DFT results

HSE06 run on Mg₂SiO₄ in No. 36, Mn incorporated on the Si sublattice, substitution level 1/6 finished: lattice constant a = 2.773 Å, lattice constant b = 9.399 Å, lattice constant c = 9.400 Å, mean distance from the doped site to its 6 nearest neighbours = 1.897 Å, change in volume per atom = 1.228 %
r2SCAN+D3(BJ) run on AgNCO in No. 63, Cr incorporated on the Ag sublattice, 25% Cr doping finished: lattice constant a = 3.722 Å, lattice constant b = 10.45 Å, lattice constant c = 6.012 Å, mean distance from the doped site to its 2 nearest neighbours = 2.064 Å, change in volume per atom = -1.204 %
r2SCAN run on BaInO₃ in No. 221, Al incorporated on the In sublattice, substitution level 1/7 finished: lattice constant a = 4.181 Å, mean distance from the doped site to its 6 nearest neighbours = 1.912 Å, change in volume per atom = -2.638 %
r2SCAN run on bcc Nb, substitutional As, 12.5% As doping finished: lattice constant a = 3.270 Å, mean distance from the doped site to its 8 nearest neighbours = 2.832 Å, change in volume per atom = -2.880 %
PBEsol run on Na2AgCl3 in C2/m finished: lattice constant a = 6.801 Å, lattice constant b = 11.65 Å, lattice constant c = 3.949 Å, density = 3.390 g/cm³, mean distance to the nearest neighbour = 2.748 Å, mean distance from Cl to its 6 nearest neighbours = 2.770 Å
r2SCAN run on Ga₇AlP₃As₅ in No. 8, S incorporated on the P sublattice (site 3 of 3), substitution level 1/6 finished: lattice constant a = 13.10 Å, lattice constant b = 3.982 Å, lattice constant c = 13.69 Å, mean distance from the doped site to its 4 nearest neighbours = 2.462 Å, change in volume per atom = 0.765 %
r2SCAN run on FeMoO4 in F-43m finished: lattice constant a = 8.478 Å
PBEsol run on CaMn₂NP, (100)-cut slab, with a thickness of about 7 Å, orientation given in the ordered crystal's own axes finished: lattice constant a = 6.743 Å, lattice constant b = 10.29 Å, mean distance to the nearest neighbour = 1.997 Å, height between the outermost atoms = 5.393 Å